Simulation summary

Crystal	Symmetry	System	Theory	Remark	Result
SrLiSbS3	P2_1/c	point defect Co_Li, 1 in every 4 substituted	AM05	-	calculated occupied-unoccupied gap 0.123 eV
Mo3SSe3Te2	-	neutral point defect V_Mo (next to 2 S, 2 Se and 2 Te) in a sheet, simulation box of 27 atoms	revPBE	doubtful: the k-points may have missed a band edge, or a crossing of bands	calculated occupied-unoccupied gap 0.113 eV
CrSiTe3 (chromium silicon telluride)	-	neutral point defect Si_Cr in a sheet, simulation box of 30 atoms	DFT-HSE06	doubtful: the step to a band edge, which was taken from another method's bands, may not hold here	calculated occupied-unoccupied gap 0.165 eV
Ga3Al2NP4	R3m	-	DFT (LDA)	-	calculated occupied-unoccupied gap 0.000 eV
ordered Zr0.25Hf0.75Se2	P-4m2	point defect Cl_Se (site 1 of 4), 12.5% Cl doping	DFT (LDA)	-	calculated occupied-unoccupied gap 0.000 eV
Bi6Te5Se	P3m1	-	HSEsol	doubtful: the step to a band edge, which was taken from another method's bands, may not hold here	calculated occupied-unoccupied gap 0.184 eV
rock-salt tin telluride	-	neutral point defect V_Sn, simulation box of 32 atoms	optB88-vdW	-	calculated occupied-unoccupied gap 0.000 eV
TiGeO4	C2/c	point defect Nb_Ti, 1 in every 4 substituted	PBE0	-	calculated occupied-unoccupied gap 0.000 eV; total spin moment ms of the cell 1 Bohr magnetons; highest spin magnetic moment among all atomic sites 0.457 Bohr magnetons
ordered BaZr0.5Ti0.5O3	Fm-3m	vanadium substitutional on Zr, 1 in every 4 substituted	PBE0	-	calculated occupied-unoccupied gap 3.286 eV; total spin moment ms of the cell 1 Bohr magnetons; highest spin magnetic moment among all atomic sites 0.719 Bohr magnetons
CuCrS2	R3m	Co substituting for Cr, under +3% of biaxial strain in the (0001) plane, 14.3% Co	DFT-PBEsol	-	calculated occupied-unoccupied gap 0.000 eV
AlCuSSe	R3m	point defect Pt_Cu, 25% Pt doping	DFT (LDA)	-	calculated occupied-unoccupied gap 0.000 eV
ordered TlGaSe1.5Te0.5	R3m	-	r2SCAN+D3(BJ)	-	calculated occupied-unoccupied gap 0.000 eV
PtCs2IBr3	Amm2	point defect Se_I, 1 in every 4 substituted	r2SCANh	-	calculated occupied-unoccupied gap 1.247 eV; total spin moment ms of the cell 1 Bohr magnetons; highest spin magnetic moment among all atomic sites 0.397 Bohr magnetons
barium titanium tin oxide (Ba2TiSnO6)	Amm2	point defect F_O (next to 1 Sn and 1 Ti), 16.7% F doping	DFT-r2SCAN	-	calculated occupied-unoccupied gap 0.000 eV
ordered HgSe0.5Te0.5	R3m	-	r2SCAN+rVV10	-	calculated occupied-unoccupied gap 0.000 eV
ScCl3 (scandium chloride)	R-3	point defect Te_Cl, +1.5% (0001) epitaxial strain, dopant fraction 1/24	r2SCANh	-	calculated occupied-unoccupied gap 1.913 eV; total spin moment ms of the cell 1 Bohr magnetons; highest spin magnetic moment among all atomic sites 0.482 Bohr magnetons
SnCSi14	P-42m	neutral point defect V_Si (site 3 of 5), simulation box of 32 atoms	DFT-PBEsol	-	calculated occupied-unoccupied gap 0.000 eV
ordered W0.25Mo0.75S0.75Se1.25	P3m1	point defect As_S (site 3 of 3), 1 in every 9 substituted	PBE+D3(BJ)	-	calculated occupied-unoccupied gap 0.000 eV
In2AlSb3	I-4m2	S substituting for Sb (next to 4 In), 1 in 15	AM05	-	calculated occupied-unoccupied gap 0.000 eV
CdZnO2	Cm	-	revTPSS	-	calculated occupied-unoccupied gap 0.000 eV
Na3VO4	I-42m	Sn substituting for V, 1 in 4	PBE0+D3(BJ)	-	calculated occupied-unoccupied gap 0.000 eV; total spin moment ms of the cell 1 Bohr magnetons; highest spin magnetic moment among all atomic sites 0.238 Bohr magnetons
L21 AlFe2Nb	-	neutral point defect Nb_Al, simulation box of 32 atoms	optB86b-vdW	-	calculated occupied-unoccupied gap 0.000 eV
sodium platinum carbide (Na2PtC2)	P-3m1	neutral point defect Cu_i, simulation box of 30 atoms	DFT-PBEsol	-	calculated occupied-unoccupied gap 0.000 eV
ordered W0.25Mo0.75S1.5Se0.5	P3m1	point defect N_Se (site 2 of 2), 16.7% N doping	DFT-PBE	-	calculated occupied-unoccupied gap 0.000 eV
ordered In0.75Ga0.25P	R3m	point defect Ge_Ga, 1 in every 4 substituted	DFT-PBE	-	calculated occupied-unoccupied gap 0.000 eV
ordered LaSbTe0.5S0.5	P4/nmm	-	DFT-PBE	-	calculated occupied-unoccupied gap 0.046 eV
Zn5HgS5Te	P3m1	-	DFT-PBE	-	calculated occupied-unoccupied gap 0.000 eV
yttrium scandium indium nitride (YSc2InN4)	I-4m2	neutral point defect V_N (next to 1 In, 3 Sc and 2 Y), simulation box of 32 atoms	DFT-PBE	-	calculated occupied-unoccupied gap 0.000 eV
Ru7CoGe4Si4	P1	near configuration	PBE+rVV10L	-	calculated occupied-unoccupied gap 0.000 eV
Bi4Te2Se	R-3m	neutral point defect V_Se, simulation box of 28 atoms	DFT (LDA)	-	calculated occupied-unoccupied gap 0.000 eV
WO3	Pm-3m	N substituting for O, 16.7% N	DFT-PBE	-	calculated occupied-unoccupied gap 0.000 eV
ordered In0.5Ga0.25Al0.25P	P3m1	point defect Ge_Al, 1 in every 4 substituted	DFT-PBE	doubtful: the moment doesn't fit the electron count, so bands are partly filled on this k-mesh	calculated occupied-unoccupied gap 0.000 eV